DFT results

With r²SCAN+rVV10, we obtain for a shorted capacitor of polar (Pca21) Hf0.5Zr0.5O2 (001) between Ta-ended TaN(111) electrodes (8 cation planes thick, ordered alloy, rock-salt TaN strained to fit the film, abrupt single-domain model, polarization counted from cubic fluorite, with 1/2 O removed for each outermost cation at its top interface, polarized toward the top interface, planes counted from the interface that the polarization points away from) (remark: not checked against measurements; an electrode reconstructed) a cation–anion polar displacement along the film normal in cation plane 2 of 0.25 Å, a cation–anion polar displacement along the film normal in cation plane 3 of 0.26 Å, a cation–anion polar displacement along the film normal in cation plane 4 of 0.27 Å, a cation–anion polar displacement along the film normal in cation plane 5 of 0.27 Å, a cation–anion polar displacement along the film normal in cation plane 6 of 0.26 Å and a cation–anion polar displacement along the film normal in cation plane 7 of 0.25 Å.
With r²SCAN+rVV10, we obtain for a shorted capacitor of polar (Pca21) Hf0.5Zr0.5O2 (001) between CoAl(110) electrodes (8 cation planes thick, ordered alloy, CsCl-type CoAl strained to fit the film, abrupt single-domain model, polarization counted from cubic fluorite, polarized from bottom to top, with one O vacancy in the outermost layer at the bottom interface, one per 79 Å², neutral cell, planes counted from the interface that the polarization points away from) (remark: not checked against measurements; the electrode is strained by up to 6.9%) a cation–anion polar displacement along the film normal in cation plane 2 of 0.32 Å, a cation–anion polar displacement along the film normal in cation plane 3 of 0.33 Å, a cation–anion polar displacement along the film normal in cation plane 4 of 0.33 Å, a cation–anion polar displacement along the film normal in cation plane 5 of 0.34 Å, a cation–anion polar displacement along the film normal in cation plane 6 of 0.35 Å and a cation–anion polar displacement along the film normal in cation plane 7 of 0.36 Å.
Calculations on a Pca2_1 Hf₀.₅Zr₀.₅O₂(001) ferroelectric capacitor with Si-terminated CoSi₂(001) electrodes under short-circuit boundary conditions (8 cation planes thick, ordered alloy, fluorite-type CoSi2 strained to fit the film, abrupt single-domain model, polarization counted from cubic fluorite, with 1 O added for each outermost cation at its top interface, polarized toward the top interface, planes counted from the interface that the polarization points away from) with r²SCAN+rVV10 (remark: not checked against measurements; the electrode is strained by up to 5.1%; an electrode reconstructed) yield a cation–anion polar displacement along the film normal in cation plane 2 of 0.27 Å, a cation–anion polar displacement along the film normal in cation plane 3 of 0.28 Å, a cation–anion polar displacement along the film normal in cation plane 4 of 0.28 Å, a cation–anion polar displacement along the film normal in cation plane 5 of 0.28 Å, a cation–anion polar displacement along the film normal in cation plane 6 of 0.27 Å and a cation–anion polar displacement along the film normal in cation plane 7 of 0.27 Å.